DFT results

1. aqueous cleavage of the Si-N bond of Si(OH)2-NH in the ring Si(OH)2NH(SiH2NH)2 (a cluster model of silicon nitride) by HF with H3O⁺, 3 further explicit waters, etchant at 1 mol/L, its parts already together, associative path: ωB97M-V/SMD//B3LYP-D4 (remark: this method missed its lab check) electronic energy of the reactant complex relative to the separated reactants -74.2 kJ/mol, electronic energy of the first transition state relative to the separated reactants (Si-F forms) -48.2 kJ/mol, electronic energy of the first intermediate relative to the separated reactants (adduct) -105.5 kJ/mol, electronic energy of the second transition state relative to the separated reactants (H transfer) -96.6 kJ/mol, electronic energy of the second intermediate relative to the separated reactants (adduct) -119.5 kJ/mol, electronic energy of the product complex relative to the separated reactants -161.6 kJ/mol
2. aqueous cleavage of the Zn-O bond of Zn(OH)(H2O)2-OSn(OH)3 (a cluster model of an oxide of In, Ga, Zn or Sn, such as IGZO or ITO) by oxalic acid, 3 further explicit waters, etchant at 1 mol/L, a path on which the metal first binds the new group: ωB97M-V/SMD//B3LYP-D4 (remark: this method missed its lab check; includes the metal's uptake of water; the metal may hold too few waters; forms with a further bridge, which can be much lower, were left out) electronic energy of the reactant complex relative to the separated reactants -209.0 kJ/mol, electronic energy of the first transition state relative to the separated reactants (Zn-O forms) -200.7 kJ/mol, electronic energy of the first intermediate relative to the separated reactants (with the bond whole and a new group other than water on the metal) -230.6 kJ/mol, electronic energy of the second intermediate relative to the separated reactants (with the bond whole and a new group other than water on the metal) -213.9 kJ/mol, electronic energy of the third transition state relative to the separated reactants (Zn-O breaks) -203.6 kJ/mol, electronic energy of the product complex relative to the separated reactants -207.7 kJ/mol
3. aqueous Si-N scission with the HF/H₃O⁺ pair as the etchant (Si(CH₃)(NH₂)₂-NHSiH₃ cluster for SiCN), 3 further explicit waters, etchant at 1 mol/L, its parts already together, associative path: ωB97M-V/SMD//B3LYP-D4 (remark: this method missed its lab check) electronic energy of the reactant complex relative to the separated reactants -112.0 kJ/mol, electronic energy of the first transition state relative to the separated reactants (Si-F forms) -113.8 kJ/mol, electronic energy of the first intermediate relative to the separated reactants (adduct) -185.9 kJ/mol, electronic energy of the second transition state relative to the separated reactants (2 H transfers) -133.8 kJ/mol, electronic energy of the second intermediate relative to the separated reactants (adduct) -138.3 kJ/mol, electronic energy of the third transition state relative to the separated reactants (H transfer) -132.1 kJ/mol
4. aqueous-phase Si–O bond scission via O-attack of NH₂OH on the SiO₂ model cluster Si(OH)F₂-OSiH₃, 3 further explicit waters, etchant at 1 mol/L, associative path: ωB97M-V/SMD//B3LYP-D4 (remark: this method missed its lab check) electronic energy of the reactant complex relative to the separated reactants -51.2 kJ/mol, electronic energy of the first transition state relative to the separated reactants (Si-O forms) -40.5 kJ/mol, electronic energy of the first intermediate relative to the separated reactants (adduct) -66.6 kJ/mol, electronic energy of the second transition state relative to the separated reactants (Si-O forms) -38.9 kJ/mol, electronic energy of the second intermediate relative to the separated reactants (adduct) -50.6 kJ/mol, electronic energy of the third transition state relative to the separated reactants (3 H transfers) -12.8 kJ/mol
5. the aqueous cleavage of the Si-C bond of Si(OH)3-CH2SiH3 (a cluster model of SiC or SiCO) by HF, 4 further explicit waters, etchant at 1 mol/L, dissociative path: ωB97M-V/SMD//B3LYP-D4 (remark: this method missed its lab check) electronic energy of the reactant complex relative to the separated reactants -44.7 kJ/mol, electronic energy of the first transition state relative to the separated reactants (Si-C breaks and 2 H transfers) 106.0 kJ/mol, electronic energy of the intermediate relative to the separated reactants (with the bond broken and nothing in its place) 72.2 kJ/mol, electronic energy of the second transition state relative to the separated reactants (Si-F forms and 2 H transfers) 82.6 kJ/mol, electronic energy of the product complex relative to the separated reactants -142.4 kJ/mol
6. Si–N bond cleavage in the silicon nitride cluster model Si(OH)₃-NH₂ by HF with acetic acid in aqueous solution, 3 further explicit waters, etchant at 1 mol/L, its parts already together, associative path: ωB97M-V/SMD//B3LYP-D4 (remark: this method missed its lab check) electronic energy of the reactant complex relative to the separated reactants -74.2 kJ/mol, electronic energy of the first transition state relative to the separated reactants (Si-F forms) -63.5 kJ/mol, electronic energy of the intermediate relative to the separated reactants (adduct) -125.0 kJ/mol, electronic energy of the second transition state relative to the separated reactants (Si-N breaks) -97.0 kJ/mol, electronic energy of the product complex relative to the separated reactants -149.2 kJ/mol
7. the aqueous cleavage of the Y-O bond of YF2(H2O)-OY(OH)2(H2O) (a cluster model of Y2O3) by HF, 3 further explicit waters, etchant at 1 mol/L, a path on which the metal first binds the new group: ωB97M-V/SMD//B3LYP-D4 (remark: this method missed its lab check; includes the metal's uptake of water; the metal may hold too few waters; forms with a further bridge, which can be much lower, were left out) electronic energy of the reactant complex relative to the separated reactants -183.8 kJ/mol, electronic energy of the first transition state relative to the separated reactants (Y-F forms) -168.2 kJ/mol, electronic energy of the first intermediate relative to the separated reactants (with the bond whole and a new group other than water on the metal) -200.8 kJ/mol, electronic energy of the second transition state relative to the separated reactants (2 H transfers) -151.0 kJ/mol, electronic energy of the second intermediate relative to the separated reactants (with the bond whole and a new group other than water on the metal) -164.3 kJ/mol, electronic energy of the third transition state relative to the separated reactants (Y-O breaks) -151.0 kJ/mol
8. aqueous hydrolysis of the silicon–nitrogen bond by H2O in silicon nitride modeled as the Si(NH₂)₃-NHSi(OH)₃ cluster, 3 further explicit waters, in pure water, associative path: ωB97M-V/SMD//B3LYP-D4 (remark: this method missed its lab check) electronic energy of the reactant complex relative to the separated reactants -48.0 kJ/mol, electronic energy of the first transition state relative to the separated reactants (Si-O forms and H transfer) -10.2 kJ/mol, electronic energy of the first intermediate relative to the separated reactants (adduct) -71.7 kJ/mol, electronic energy of the second transition state relative to the separated reactants (H transfer) -22.5 kJ/mol, electronic energy of the second intermediate relative to the separated reactants (adduct) -73.6 kJ/mol, electronic energy of the third transition state relative to the separated reactants (H transfer) -50.2 kJ/mol
9. aqueous etch step in which H2O, aided by the H₂PO₄⁻ ion, breaks the Si-O bond of the SiO₂ model cluster Si(OH)₃-OSiH₃, 3 further explicit waters, etchant at 1 mol/L, associative path: ωB97M-V/SMD//B3LYP-D4 (remark: this method missed its lab check) electronic energy of the reactant complex relative to the separated reactants -53.4 kJ/mol, electronic energy of the first transition state relative to the separated reactants (Si-O forms) -19.5 kJ/mol, electronic energy of the first intermediate relative to the separated reactants (adduct) -22.0 kJ/mol, electronic energy of the second transition state relative to the separated reactants (H transfer) -9.9 kJ/mol, electronic energy of the second intermediate relative to the separated reactants (adduct) -17.6 kJ/mol, electronic energy of the third transition state relative to the separated reactants (Si-O breaks and H transfer) 9.7 kJ/mol
10. aqueous oxidation of the Si-C bond of SiF3-CH3 (a cluster model of a low-k organosilicate) by peracetic acid, 3 further explicit waters, etchant at 1 mol/L, multistep oxidation: ωB97M-V/SMD//B3LYP-D4 (remark: this method missed its lab check) electronic energy of the reactant complex relative to the separated reactants -23.4 kJ/mol, electronic energy of the first transition state relative to the separated reactants (2 Si-O bonds form and H transfer) 23.9 kJ/mol, electronic energy of the intermediate relative to the separated reactants (adduct) -11.6 kJ/mol, electronic energy of the product complex relative to the separated reactants -383.3 kJ/mol
11. the aqueous cleavage of the In-As bond of In(OH)2(H2O)-AsH2 (a cluster model of InAs) by HBr, 3 further explicit waters, etchant at 1 mol/L, its parts already together, a path on which the metal first binds the new group: ωB97M-V/SMD//B3LYP-D4 (remark: this method missed its lab check; includes the metal's uptake of water; the metal may hold too few waters) electronic energy of the reactant complex relative to the separated reactants -129.9 kJ/mol, electronic energy of the first transition state relative to the separated reactants (In-Br forms) -113.8 kJ/mol, electronic energy of the first intermediate relative to the separated reactants (with the bond whole and a new group other than water on the metal) -136.9 kJ/mol, electronic energy of the second transition state relative to the separated reactants (3 H transfers) -29.0 kJ/mol, electronic energy of the second intermediate relative to the separated reactants (with the bond whole and a new group other than water on the metal) -84.5 kJ/mol, electronic energy of the third transition state relative to the separated reactants (In-As breaks) -63.7 kJ/mol
12. the aqueous cleavage of the Ge-H bond of GeH3-H by OH⁻, 3 further explicit waters, etchant at 1 mol/L, associative path: ωB97M-V/SMD//B3LYP-D4 (remark: this method missed its lab check) electronic energy of the reactant complex relative to the separated reactants -14.2 kJ/mol, electronic energy of the first transition state relative to the separated reactants (Ge-O forms) 53.8 kJ/mol, electronic energy of the first intermediate relative to the separated reactants (adduct) 53.5 kJ/mol, electronic energy of the second intermediate relative to the separated reactants (with the bond broken and a new group on the center) 62.0 kJ/mol, electronic energy of the third transition state relative to the separated reactants (H transfer) 75.1 kJ/mol, electronic energy of the product complex relative to the separated reactants -5.7 kJ/mol
13. aqueous-phase Ge-O bond-breaking reaction between the HF₂⁻ anion and Ge(OH)₃-OH, 3 further explicit waters, etchant at 1 mol/L, associative path: ωB97M-V/SMD//B3LYP-D4 (remark: this method missed its lab check) electronic energy of the reactant complex relative to the separated reactants -54.2 kJ/mol, electronic energy of the first transition state relative to the separated reactants (Ge-F forms) -39.1 kJ/mol, electronic energy of the first intermediate relative to the separated reactants (adduct) -58.9 kJ/mol, electronic energy of the second transition state relative to the separated reactants (2 H transfers) -42.2 kJ/mol, electronic energy of the second intermediate relative to the separated reactants (adduct) -64.3 kJ/mol, electronic energy of the third transition state relative to the separated reactants (Ge-O breaks) -50.4 kJ/mol
14. hydrolysis of the Si–Cl bond in SiH(SiH₃)₂–Cl (a cluster model of halogen-etched silicon) in aqueous solution, 3 further explicit waters, in pure water, associative path: ωB97M-V/SMD//B3LYP-D4 (remark: this method missed its lab check) electronic energy of the reactant complex relative to the separated reactants -27.1 kJ/mol, electronic energy of the intermediate relative to the separated reactants (adduct) -33.0 kJ/mol, electronic energy of the second transition state relative to the separated reactants (Si-Cl breaks and H transfer) -22.5 kJ/mol, electronic energy of the product complex relative to the separated reactants -40.1 kJ/mol
15. aqueous cleavage of the Si-O bond of Si(OH)2-O in the ring Si(OH)2O(Si(OH)2O) (a cluster model of strained SiO2) by water, 3 further explicit waters, in pure water, associative path: ωB97M-V/SMD//B3LYP-D4 (remark: this method missed its lab check) electronic energy of the reactant complex relative to the separated reactants -61.8 kJ/mol, electronic energy of the first transition state relative to the separated reactants (Si-O forms) -40.3 kJ/mol, electronic energy of the first intermediate relative to the separated reactants (adduct) -60.5 kJ/mol, electronic energy of the second transition state relative to the separated reactants (H transfer) -46.5 kJ/mol, electronic energy of the second intermediate relative to the separated reactants (adduct) -44.1 kJ/mol, electronic energy of the third transition state relative to the separated reactants (Si-O breaks and H transfer) -42.6 kJ/mol
16. aqueous cleavage of the Hf-O bond of Hf(OH)3-OZr(OH)3 (a cluster model of doped or mixed HfO2) by HF with H3O⁺, 3 further explicit waters, etchant at 1 mol/L, its parts already together, a path on which the metal first binds the new group: ωB97M-V/SMD//B3LYP-D4 (remark: this method missed its lab check; includes the metal's uptake of water; the metal may hold too few waters; forms with a further bridge, which can be much lower, were left out) electronic energy of the reactant complex relative to the separated reactants -203.8 kJ/mol, electronic energy of the first transition state relative to the separated reactants (Hf-F forms) -203.9 kJ/mol, electronic energy of the first intermediate relative to the separated reactants (with the bond whole and a new group other than water on the metal) -269.7 kJ/mol, electronic energy of the second transition state relative to the separated reactants (2 H transfers) -198.2 kJ/mol, electronic energy of the second intermediate relative to the separated reactants (with the bond whole and a new group other than water on the metal) -276.9 kJ/mol, electronic energy of the third transition state relative to the separated reactants (Hf-O breaks) -215.1 kJ/mol
17. the aqueous cleavage of the Si-O bond of Si(NH2)2(OH)-OSiH3 (a cluster model of silicon oxynitride) by HF, 3 further explicit waters, etchant at 1 mol/L, associative path: ωB97M-V/SMD//B3LYP-D4 (remark: this method missed its lab check) electronic energy of the reactant complex relative to the separated reactants -60.9 kJ/mol, electronic energy of the first transition state relative to the separated reactants (Si-O forms) -47.7 kJ/mol, electronic energy of the first intermediate relative to the separated reactants (adduct) -70.8 kJ/mol, electronic energy of the second transition state relative to the separated reactants (2 H transfers) -47.0 kJ/mol, electronic energy of the second intermediate relative to the separated reactants (adduct) -74.3 kJ/mol, electronic energy of the third transition state relative to the separated reactants (3 H transfers) -51.3 kJ/mol
18. attack by H₂O₂, with retention of its O–O bond, that ruptures the Sc–O bond of a Sc(OH)₂(H₂O)-OSc(OH)₂(H₂O) cluster representing Sc₂O₃ in aqueous medium, 3 further explicit waters, etchant at 1 mol/L, a path on which the metal first binds the new group: ωB97M-V/SMD//B3LYP-D4 (remark: this method missed its lab check; includes the metal's uptake of water; the metal may hold too few waters; forms with a further bridge, which can be much lower, were left out) electronic energy of the reactant complex relative to the separated reactants -138.3 kJ/mol, electronic energy of the first transition state relative to the separated reactants (Sc-O forms) -125.8 kJ/mol, electronic energy of the first intermediate relative to the separated reactants (with the bond whole and a new group other than water on the metal) -144.8 kJ/mol, electronic energy of the second transition state relative to the separated reactants (H transfer) -138.1 kJ/mol, electronic energy of the second intermediate relative to the separated reactants (with the bond whole and a new group other than water on the metal) -166.5 kJ/mol, electronic energy of the third transition state relative to the separated reactants (Sc-O breaks) -123.2 kJ/mol
19. aqueous Si(OSiH₃)₂(NH₂)-OSiH₃ + HF + H₃O⁺ reaction (Si–O cleavage, silicon oxynitride cluster model), 3 further explicit waters, etchant at 1 mol/L, its parts already together, associative path: ωB97M-V/SMD//B3LYP-D4 (remark: this method missed its lab check) electronic energy of the reactant complex relative to the separated reactants -75.4 kJ/mol, electronic energy of the first transition state relative to the separated reactants (Si-F forms and 2 H transfers) -76.9 kJ/mol, electronic energy of the first intermediate relative to the separated reactants (adduct) -130.2 kJ/mol, electronic energy of the second transition state relative to the separated reactants (Si-O forms) -89.3 kJ/mol, electronic energy of the second intermediate relative to the separated reactants (adduct) -109.8 kJ/mol, electronic energy of the third transition state relative to the separated reactants (H transfer) -106.2 kJ/mol
20. the aqueous oxidation of the Ge-Si bond of Ge(SiH3)(OH)2-SiH3 (a cluster model of SiGe) by H2O2, 1 further explicit water, etchant at 1 mol/L, multistep oxidation: ωB97M-V/SMD//B3LYP-D4 (remark: this method missed its lab check) electronic energy of the reactant complex relative to the separated reactants -37.4 kJ/mol, electronic energy of the first transition state relative to the separated reactants (Si-O forms and 2 H transfers) 34.6 kJ/mol, electronic energy of the first intermediate relative to the separated reactants (with the bond whole) 26.6 kJ/mol, electronic energy of the second transition state relative to the separated reactants (Ge-Si breaks) 37.3 kJ/mol, electronic energy of the second intermediate relative to the separated reactants (with the bond broken and nothing in its place) -27.3 kJ/mol, electronic energy of the third transition state relative to the separated reactants (Ge-O forms, O-O breaks and 2 H transfers) 23.3 kJ/mol
21. attack by H₂O₂, with retention of its O–O bond, that ruptures the Ga–O bond of a Ga(OH)F(H₂O)-OGa(OH)₂(H₂O) cluster representing Ga₂O₃ in aqueous medium, 3 further explicit waters, etchant at 1 mol/L, a path on which the metal first binds the new group: ωB97M-V/SMD//B3LYP-D4 (remark: this method missed its lab check; includes the metal's uptake of water; the metal may hold too few waters; forms with a further bridge, which can be much lower, were left out) electronic energy of the reactant complex relative to the separated reactants -92.0 kJ/mol, electronic energy of the first transition state relative to the separated reactants (Ga-O forms) -58.2 kJ/mol, electronic energy of the intermediate relative to the separated reactants (with the bond whole and a new group other than water on the metal) -83.0 kJ/mol, electronic energy of the second transition state relative to the separated reactants (Ga-O breaks) -33.8 kJ/mol, electronic energy of the product complex relative to the separated reactants -64.2 kJ/mol
22. the aqueous cleavage of the B-O bond of [B(OH)3-OSiH3]⁻ (a cluster model of borosilicate glass) by water (helped by H3PO4), 3 further explicit waters, etchant at 1 mol/L, dissociative path: ωB97M-V/SMD//B3LYP-D4 (remark: this method missed its lab check) electronic energy of the reactant complex relative to the separated reactants -84.8 kJ/mol, electronic energy of the first transition state relative to the separated reactants (B-O breaks and 2 H transfers) -52.0 kJ/mol, electronic energy of the intermediate relative to the separated reactants (with the bond broken and nothing in its place) -96.9 kJ/mol, electronic energy of the second transition state relative to the separated reactants (B-O forms) -64.6 kJ/mol, electronic energy of the product complex relative to the separated reactants -69.8 kJ/mol
23. neutral Si–N bond hydrolysis in Si(NH₂)₃–NHBH₂ (SiBN cluster model) in water, 3 further explicit waters, in pure water, associative path: ωB97M-V/SMD//B3LYP-D4 (remark: this method missed its lab check) electronic energy of the reactant complex relative to the separated reactants -35.3 kJ/mol, electronic energy of the first transition state relative to the separated reactants (Si-O forms) 31.4 kJ/mol, electronic energy of the first intermediate relative to the separated reactants (adduct) -68.8 kJ/mol, electronic energy of the second transition state relative to the separated reactants (Si-O forms and H transfer) 12.4 kJ/mol, electronic energy of the second intermediate relative to the separated reactants (adduct) -83.1 kJ/mol, electronic energy of the third transition state relative to the separated reactants (Si-N breaks and H transfer) 1.6 kJ/mol
24. P–O bond cleavage in PH(O)(OCH₂CH₃)-OCH₂CH₃ via acid hydrolysis with H₃O⁺ in water, 3 further explicit waters, etchant at 1 mol/L, associative path: ωB97M-V/SMD//B3LYP-D4 (remark: this method missed its lab check; probably too high, as the hydronium must stay beside the bond) electronic energy of the reactant complex relative to the separated reactants -46.3 kJ/mol, electronic energy of the first transition state relative to the separated reactants (P-O forms) 51.3 kJ/mol, electronic energy of the first intermediate relative to the separated reactants (adduct) 27.8 kJ/mol, electronic energy of the second transition state relative to the separated reactants (H transfer) 37.0 kJ/mol, electronic energy of the second intermediate relative to the separated reactants (adduct) 26.6 kJ/mol, electronic energy of the third transition state relative to the separated reactants (P-O breaks and H transfer) 31.5 kJ/mol